{"formula": "ZrSeTe", "sg": "P6_3mc", "case": "two-dimensional (2D) nanosheet, 2-layer stack", "xc": "DFT (r2SCAN)", "ionization energy [eV]": 5.02}
{"formula": "V6Fe7 (10-11)", "sg": "R-3m", "case": "11.8-Å-thick slab", "xc": "SOGGA", "remark": "doubtful: it includes the strain energy of another functional's geometry", "surface energy [J/m²]": 3.52}
{"formula": "SrAs2O6", "sg": "P6_3/mcm", "xc": "MACE-MPA-0 (machine-learned potential)", "volume [Å³ per atom]": 13.0}
{"formula": "RaSnF6", "sg": "R-3", "case": "neutral He at an interstitial site (He_i), 24-atom cell, μi = μi(pure element)", "xc": "r²SCAN+D3(BJ)", "remark": "doubtful: the cell isn't fully relaxed", "formation energy [eV]": 0.86}
{"formula": "ZnN6", "sg": "C2", "xc": "HISS", "bulk modulus [GPa]": 16}
{"formula": "PtNi5 (10-10)", "sg": "P-3m1", "case": "6.6-Å-thick slab", "xc": "hybrid DFT (HSE06)", "magnetic moment [μB per atom]": 0.85}
{"formula": "D03 Ta3W", "sg": "Fm-3m", "case": "(110) surface, 9.2 Å film", "xc": "hybrid DFT (HSE06)", "density of states within about 0.2 eV of the Fermi level [states/eV per atom]": 0.809}
{"formula": "Mo6Ni7", "sg": "R-3m", "xc": "hybrid DFT (HSE06)", "density of states within about 0.4 eV of the Fermi level [states/eV per atom]": 0.782}